Simulation summary

At the r2SCAN on HSE06 geometries level, an interstitial Ta atom (Taᵢ) in monoclinic HfO₂ (P2₁/c) (charge +2, spin 1/2, about C1 symmetry, nucleus: O with 3 Hf at 2.11 to 2.32 Å and 1 Ta at 2.19 Å, 2.19 Å from the atom with the most spin) (remark: the sign means little, as η is near 1) shows a quadrupole coupling eQVzz/h of ¹⁷O of 2.56 MHz.

According to ωB97M-V//r2SCAN+rVV10, the etch step (*Si)SiH3 + HF(g) → *SiH + SiH3F(g) (HF breaking the last Si-Si back bond) on Si(111), with one H on each top Si atom (1.15 nm² cell) (remark: not checked against measurements) has an adsorption energy before reaction (negative if bound) of -0.12 eV, a reaction energy (from the separated reactants to the separated products) of -0.98 eV, a reaction energy (from the separated reactants to the adsorbed products, before desorption) of -1.11 eV and a desorption energy of the gaseous product of 0.13 eV.

At the PBEsol on rescaled r2SCAN geometries level, a freestanding 0.46-nm-thick (111)-oriented thin film of W (Im3̄m) (5 atomic layers) (remark: not checked against measurements) shows an excess energy over the bulk crystal (0 K) of 1.660 eV/atom and an excess energy per nominal surface area (0 K) of 3.85 J/m².

At the HSE06 level, W on Ga's site in InGaZnO4 (P2/m) (with its cations ordered, in its lowest form at each charge) (remark: the supercell may bias an open shell's anisotropy; not checked against measurements) shows a transition level above the valence band top at a hydrostatic volume change of -1.5% (+2/+1) of 2.945 eV, a transition level above the valence band top at -2% biaxial strain in the (001) plane (+2/+1) of 3.056 eV, a transition level above the valence band top at -1% strain under uniaxial stress along [100] (+2/+1) of 2.993 eV and a transition level above the valence band top at +1% strain under uniaxial stress along [100] (+2/+1) of 2.984 eV.

At the harmonic transition-state theory on RPBE//rev-vdW-DF2 level, the reaction Ti(N(CH3)2)4* → Ti(N(CH3)2)3* + N(CH3)2* on Si-terminated C54-TiSi2(111) precovered with 17.6 Ti per nm² (1.82 nm² cell) (remark: the barrier may be too high, as the path starts above the reactants' lowest state; the program warned about an electronic state; may be too fast, as any rise to the separated fragments isn't counted) shows a log10 of the reaction probability per collision from the gas (300 °C) of -11.0.

According to transition-state theory on r2SCAN+rVV10, the reaction [C4H10O3P]H* + Ru(EtCp)(dmpd) → [C4H10O3P]Ru(EtCp)* + Hdmpd (Ru(EtCp)(dmpd) = (2,4-dimethylpentadienyl)(ethylcyclopentadienyl)ruthenium) at a full inhibitor layer of butylphosphonic acid (bound by BuPO3H2 → PC4H10O3* + ½ H2; 5.7 per nm²) on clean Ru(0001) surface (1.57 nm² cell, gas at 10 Pa) (remark: not checked against measurements; from a constrained structure, not a true saddle; the final products' energy is unknown; the reference layer relaxed to a lower form; with estimated vibrations) has a log10 of the net rate per site in s⁻¹, ignoring competing reactions (150 °C) of -79.0, a log10 of the net rate per site in s⁻¹, ignoring competing reactions (250 °C) of -64.1 and a log10 of the net rate per site in s⁻¹, ignoring competing reactions (350 °C) of -54.0.

At the transition-state theory on optB88-vdW//r2SCAN+rVV10 level, the reaction SiMe2(NMe2)2 → C6H17N2Si* + H* (by C-H scission; SiMe2(NMe2)2 = bis(dimethylamino)dimethylsilane) on clean Cu(111) surface (0.88 nm² cell, gas at 10 Pa) (remark: r2SCAN+rVV10 missed its lab check on sticking probabilities; assumes that the H is carried off) shows a log10 of the net rate per site in s⁻¹, ignoring competing reactions (150 °C) of -0.4, a log10 of the net rate per site in s⁻¹, ignoring competing reactions (250 °C) of -0.5, a log10 of the net rate per site in s⁻¹, ignoring competing reactions (350 °C) of -0.6 and a log10 of the net rate per site in s⁻¹, ignoring competing reactions (450 °C) of -0.6.

At the rev-vdW-DF2 level, the band of the bend of OH bonded to two Sr and Ti (the higher in wavenumber of 2 such; 4 modes per cell) on hydroxylated tetragonal SrTiO3(001), SrO-ended, with 3.3 OH that bridge two Sr and 3.3 lattice OH per nm² (1.2 nm² cell) (remark: such values missed their lab check in r2SCAN+rVV10; the real surface's full reconstruction is left out) shows a harmonic wavenumber (intensity-weighted mean) of 1164 cm-1.

At the ωB97M-V//PBE0-D3(BJ) level, the gas-phase reaction Al(CH3CH(CH3)O)(C2H5)2 → AlH(CH3CH(CH3)O)(C2H5) + C2H4 (remark: this method missed its lab check) shows a reaction enthalpy at 298 K of 120.6 kJ/mol.

At the HISS level, a Si dangling bond (backed by two Si and one O) near the interface of HfO2/SiO2 on Si(001) (model 2) (0.5 Å into the Si from interface 1, the upper (001) face of Si against SiO2, total charge +1, reaction: Si-H + H on an anion → bare Si + H2) (remark: one path at one site in one model; the reactants have a lower arrangement; the same calculation in HSE06 missed its lab check) shows a forward barrier of 0.96 eV and a reaction energy (final less initial state) of 0.17 eV.

According to harmonic transition-state theory on r2SCAN+rVV10//rev-vdW-DF2, the reaction AlH3(N(CH3)3)* → AlH3* + N(CH3)3* on Al-terminated θ-CuAl2(001) precovered with 15.7 Al per nm² (1.46 nm² cell) (remark: the same calculation in rev-vdW-DF2 missed its lab check on clean surfaces' barriers; the barrier may be too high, as the path starts above the reactants' lowest state; only an estimate, as no saddle converged; may be too fast, as any rise to the separated fragments isn't counted) has a log10 of the forward rate constant in s⁻¹ (200 °C) of 4.5, a log10 of the forward rate constant in s⁻¹ (300 °C) of 6.0, a log10 of the forward rate constant in s⁻¹ (400 °C) of 7.1 and a log10 of the reaction probability per collision from the gas (300 °C) of -0.1.

At the r2SCAN ΔSCF on r2SCAN+rVV10 geometries level, a surface O atom (bonded to 3 Ga; 1.9 Å below the surface's top heavy atom; one of 4 alike) of OH-terminated β-Ga₂O₃(010) with 5.8 terminal and 5.8 bridging hydroxyls per nm² (remark: its lab check passed, but had no case like this) shows a core-level O 1s binding energy (from the vacuum level, calibrated to one measured line) of 535.66 eV, a core-level O 1s binding-energy shift (relative to the substrate's own line) of -0.08 eV, an initial-state part of the O 1s shift (relative to the substrate's own line) of -0.22 eV and a final-state (screening) part of the O 1s shift (relative to the substrate's own line) of 0.14 eV.

At the PBEsol level, the Σ73 (11 -3 4)[11-2] symmetric tilt grain boundary in bcc Mo (remark: not checked against measurements) shows a work of separation of 4.82 J/m².

According to PBE0-D3(BJ), the gas-phase reaction Ti(tBu)(NMe2)3 → TiH(NMe2)3 + Me2C=CH2 has a magnitude of the transition state's imaginary frequency of 222 cm-1, a C-H distance in the transition state (breaking bond) of 1.818 Å, a Ti-C distance in the transition state (breaking bond) of 2.524 Å and a Ti-H distance in the transition state (forming bond) of 1.712 Å.

At the RPBE//rev-vdW-DF2 level, dissociation of adsorbed SiHI into adsorbed SiI and an adsorbed H atom on Si-terminated PtSi(011) (axes b < a < c) shows an activation barrier from the adsorbed reactant of 0.45 eV.

At the harmonic transition-state theory on rev-vdW-DF2 level, the dissociation of adsorbed Ni(CH₃C(O)CHC(CH₂)O)(acac) into Ni(acac)* and CH₃C(O)CHC(CH₂)O* on Ni(111) (acac: acetylacetonate) (remark: this method missed its lab check on barriers) shows a log10 of the forward rate constant in s⁻¹ (200 °C) of 3.1, a log10 of the forward rate constant in s⁻¹ (300 °C) of 5.0, a log10 of the forward rate constant in s⁻¹ (400 °C) of 6.2 and a log10 of the backward rate constant in s⁻¹ (300 °C, per site at unit coverages) of 8.6.

At the HSE06-D3(BJ)//r2SCAN+rVV10 level, the reaction Al(NMe2)* + 2 F* → Al vacancy + AlF2(NMe2)(g) at a top Al atom (originally bonded to 3 F and 3 O) on surface-fluorinated α-Al₂O₃(0001), 10.2 F nm⁻² (in a rebuilt form of the surface, 1.37 nm² cell) (remark: not checked against measurements; the starting site has a lower form; the surface has many rebuilt forms, and lower ones may exist) shows a desorption energy of the etch product of 5.45 eV.

At the LC-ωPBE-D3(BJ)/SMD//B3LYP-D4 level, Zn–O bond scission in Zn(OH)(H₂O)₂–OGa(OH)₂(H₂O) by the OH⁻ ion in water (cluster model of In-, Ga-, Zn- or Sn-based oxides like IGZO or ITO) (3 further explicit waters, etchant at 1 mol/L, hydrolysis) (remark: this method missed its lab check; the change with temperature is unreliable; the metal has fewer neighbors than in many solids, so may react far more easily than its film; the metal may hold too few waters; ωB97M-V's barriers on metals are below measured ones; forms with a further bridge, which can be much lower, were left out) shows a log10 of the Eyring rate per bond in s⁻¹ (80 °C, 1 mol/L of etchant) of 8.6.

At the r2SCAN-D4//PBE0-D3(BJ) level, the gas-phase reaction VOCl3 + H2O → VOCl2(OH) + HCl (remark: not checked against measurements) shows a reaction enthalpy at 298 K of 3.6 kJ/mol.

At the r²SCAN level, RuAl (CsCl prototype), Σ5 (310)[001] symmetric tilt GB, Ni on Al site (substituting on the most open Al site, one solute atom per 0.84 nm²) (remark: not checked against measurements) shows a segregation energy from a substitutional site in bulk RuAl (negative if bound) of -0.54 eV.

According to scalar-relativistic ωB97M-V, an isolated system of one neutral nickel atom and one neutral lanthanum atom (lowest electronic state found, relative to the separate atoms) (remark: not checked against measurements) has an interaction energy (1.3 Å apart) of 29.84 eV, an interaction energy (1.4 Å apart) of 17.08 eV, an interaction energy (1.5 Å apart) of 9.128 eV, an interaction energy (1.6 Å apart) of 4.249 eV, an interaction energy (1.8 Å apart) of -0.430 eV and an interaction energy (2 Å apart) of -1.928 eV.

At the HSE06 level, a Si vacancy (V_Si) in α-quartz SiO₂ (P3₂21) (charge -3, spin 1/2, about C1 symmetry, nucleus: Si with 4 O at 1.57 to 1.66 Å, 3.75 Å from the atom with the most spin) (remark: HSE06, which gave the structure, may spread the hole too far; the isotropic part lacks core polarization) shows a principal ²⁹Si hyperfine value (smallest in size) of -22.1 MHz, a principal ²⁹Si hyperfine value (middle in size) of -22.7 MHz and a principal ²⁹Si hyperfine value (largest in size) of -35.9 MHz.

At the ωB97M-V//ωB97X-D3(BJ) level, gaseous WF4(NHMe2) (name: (dimethylamine)tetrafluorotungsten) (remark: not checked against measurements; a ground state's spin is unsure) shows an adiabatic electron affinity (the anion is in loosely held pieces) of 0.93 eV.

At the scalar-relativistic CCSD(T) level, an isolated system of one neutral aluminum atom and one neutral phosphorus atom (lowest electronic state found, classical scattering by the repulsive part of the potential, by centre-of-mass energy) (remark: not checked against measurements) shows a momentum-transfer cross section (at 100 eV) of 2.73 Å², a momentum-transfer cross section (at 300 eV) of 1.45 Å², a momentum-transfer cross section (at 1000 eV) of 0.674 Å² and a momentum-transfer cross section (at 3000 eV) of 0.267 Å².